Computed values

the gas-phase ligand exchange MoCl5 + AlH3 → MoHCl4 + AlH2Cl / ωB97X-D3(BJ) / first reactant's reacting Mo–Cl bond length 2.28 Å / Mayer bond order of the reacting Mo-Cl bond in the first reactant 1.13 / Hirshfeld charge q_Mo in reactant 1 0.65 e / R_Al–H (reacting bond in reactant 2) 1.59 Å / MBO(Al–H) for the reacting bond in the second reactant 0.95 / Hirshfeld (stockholder) charge of aluminum in the second reactant 0.49 e
gas-phase reaction MoCl5 + cyclo[OSiH2OSiH2OSiH2OSiH2] → Mo(OSiH2OSiH2OSiH2OSiH2Cl)Cl4, second reactant: a molecular model of a siloxane ring of four Si; surface modeled: silica / ωB97X-D3(BJ) / separation in the product of the molybdenum and chlorine atoms whose bond was cleaved 5.94 Å / Mayer bond order (MBO) of the cleaved Mo–Cl bond in the product 0.00 / new Mo–O bond length in the product 1.77 Å / Mayer bond order of the new Mo-O bond in the product 1.12 / new Si–Cl bond length in the product 2.06 Å / Mayer bond order of the new Si-Cl bond in the product 1.15
insertion channel of the gas-phase SiF2 + MoO2Cl2 reaction leading to MoO2(SiClF2)Cl / ωB97X-D3(BJ) / first reactant's reacting Mo–Cl bond length 2.24 Å / Mayer bond order of the reacting Mo-Cl bond in the first reactant 1.00 / Hirshfeld charge q_Mo in reactant 1 0.89 e